With HSE06 hybrid DFT, we obtain for PON (I212121) a theoretical direct gap E_g^dir of 7.22 eV, a density of 2.66 g/cm³ and an energy relative to competing phases of -55 meV atom⁻¹.
Calculations on BaVO3F (Pnma) with r2SCAN meta-GGA yield a volume per atom of 15.4 Å3/atom.
With r²SCAN+rVV10, from the optical spectrum, we obtain for alpha-AuSe (C2/m, No. 12) a plasma frequency of the Drude term of 1.81 eV.
With r2SCAN meta-GGA, we obtain for LaScO₃ (R3c, No. 161) a formation enthalpy of -3.81 eV atom⁻¹.
Calculations on La2O2(C4O4) (C2/m) with r²SCAN+rVV10 yield a formation enthalpy of -1.86 eV atom⁻¹.
With DFT (PBEsol), we obtain for ZrAu (Pm-3m) a formation enthalpy of -0.50 eV atom⁻¹.
With DFT (PBEsol), we obtain for Ba₂RhO₄ (I4/mmm, No. 139) a theoretical band gap of 0.00 eV.
Calculations on Pd₂Cu₃Zn₄In (R3m, No. 160) with r2SCAN meta-GGA yield a total magnetic moment per atom of 0.00 μB/atom.
Calculations on MgIr₄Al₃ (P4/mmm, No. 123) with r2SCAN meta-GGA yield a volume per atom of 13.7 Å3/atom.
Calculations on Rb2Al2O(BO3)2 (P-31c) (temperature: 300) with Boltzmann equation in r²SCAN yield an isotropic average of the lattice thermal conductivity tensor at 300 K (Boltzmann transport, r2SCAN meta-GGA) of 1.26 W/m-K, a lattice thermal conductivity along the least conductive direction at 300 K (BTE, r2SCAN) of 0.73 W/m-K, a lattice thermal conductivity anisotropy ratio κ_max/κ_min at 300 K (BTE, r2SCAN) of 2.10, a mean fractional phonon linewidth ⟨Γ/ω⟩ at T = 300 K from r²SCAN of 5.3 % and a wave-like tunneling fraction of the lattice thermal conductivity at 300 K calculated with r2SCAN of 27 %.
With r2SCAN meta-GGA, we obtain for Y₂BeO₄ (Pnma, No. 62) a formation enthalpy of -3.59 eV atom⁻¹.
Calculations on NiSi (P6̄2m, No. 189) with r2SCAN meta-GGA yield a formation enthalpy of -0.33 eV atom⁻¹. Measurements on NiSi (Pnma) find a formation enthalpy of -83.9 kJ/mol (298 K).
Calculations on BaNiN (P4₂/mmc, No. 131) with r2SCAN meta-GGA yield a density of 6.27 g/cm³ and a DOS at the Fermi level of 0.43 per eV per atom.
With r2SCAN meta-GGA, we obtain for La2InAlH12 (R-3) a volume per atom of 10.2 Å3/atom.
With r²SCAN+rVV10, we obtain for Ca₂HfTiN₄ (Pmm2, No. 25) a total magnetic moment per atom of 0.00 μB/atom.
With r²SCAN+rVV10, we obtain for BeICl (Ima2) a total magnetic moment per atom of 0.00 μB/atom.
With r2SCAN meta-GGA, we obtain for Ba₂CuSi (P6₃/mmc, No. 194) a density of 4.08 g/cm³, an energy relative to competing phases of 17 meV atom⁻¹, a cohesive energy of 3.48 eV atom⁻¹ and a DOS at the Fermi level of 0.62 per eV per atom.
With r2SCAN meta-GGA, we obtain for SrS2 (C2/c) a r2SCAN product of volumetric thermal expansion coefficient and isothermal bulk modulus at 300 K of 2.06 MPa/K and an adiabatic temperature rise per unit pressure at 300 K from r2SCAN of 9.7 K/GPa.
With r2SCAN meta-GGA, we obtain for TlVO2F2 (Amm2) (remark: without LO-TO splitting) a highest phonon wavenumber at q = 0 (without LO–TO splitting) of 889 cm-1.
With r²SCAN+rVV10, we obtain for LiSr₂AgSb₂ (P6̄m2, No. 187) a theoretical band gap of 0.62 eV.
Calculations on CuAl₈ (I4/mmm, No. 139) with r2SCAN meta-GGA yield a total magnetic moment per atom of 0.00 μB/atom.
Calculations on barite-type SrBeF₄ with r2SCAN meta-GGA yield a volume per atom of 12.1 Å3/atom.
With r²SCAN+rVV10, we obtain for LuMgRh₂ (Fm3̄m, No. 225) a total magnetic moment per atom of 0.00 μB/atom.
Calculations on Mg2Pd5Hg2Cd (P4/mmm) with PBEsol, quasi-harmonic to first order yield an orientationally averaged linear TEC α at T = 300 K (GGA-PBEsol) of 15.2 ppm/°C, an average linear thermal expansion coefficient from 300 to 1000 K calculated with PBEsol of 15.8 ppm/°C, an average Grüneisen parameter at 300 K (PBEsol) of 2.31 and a PBEsol temperature derivative of pressure at constant volume at 300 K of 5.64 MPa/K.
With r2SCAN meta-GGA, we obtain for BaBeSn3 (Pm-3m) a density of 6.10 g/cm³, an energy relative to competing phases of 379 meV atom⁻¹, a cohesive energy of 3.16 eV atom⁻¹ and a DOS at the Fermi level of 0.47 per eV per atom.
With r²SCAN+rVV10, we obtain for VO(OH)₂ (Ima2, No. 46) a formation enthalpy of -1.87 eV atom⁻¹.
With HSE06 hybrid DFT, we obtain for Sr₂NbN₃ (Cmc2₁, No. 36) a theoretical direct gap E_g^dir of 3.55 eV.
Calculations on Mg₂Ni₃Si Laves phase with phonons alone in r²SCAN, at 300 K yield an electron λ_mfp (300 K, r2SCAN) of 14.2 nm.
With r²SCAN+rVV10, we obtain for KGeH3 (Cm) a total magnetic moment per atom of 0.00 μB/atom.
With Boltzmann equation in r²SCAN, we obtain for La₆MoO₁₂ (R3̄, No. 148) (temperature: 300) an isotropic average of the lattice thermal conductivity tensor at 300 K (Boltzmann transport, r2SCAN meta-GGA) of 3.00 W/m-K.
With PET-MAD, harmonic (on a structure that the potential relaxed and DFT didn't), we obtain for Zr₂SiTe₂ (I4/mmm, No. 139) a lowest Γ-point optical phonon frequency from a machine-learned potential (negative if imaginary) of -67 cm-1, a highest Γ-point phonon frequency without LO-TO splitting (machine-learning potential) of 235 cm-1, a MLIP-predicted frequency of the softest cell-doubling mode (negative for an unstable mode) of -69 cm-1, a most negative phonon frequency (MLIP, 0 if no imaginary modes) of -69 cm-1 and a maximum phonon frequency (machine-learning potential) of 235 cm-1.
With r2SCAN meta-GGA, we obtain for Li₂PbGeS₄ (I4̄2m, No. 121) an ε_inf of 6.70, a lowest optical phonon frequency of 13 cm-1, a highest phonon frequency at Γ with the non-analytical term correction of 439 cm-1, a maximum refractive index n over all polarization directions of 2.60 and an average Ge BEC of 2.94 e.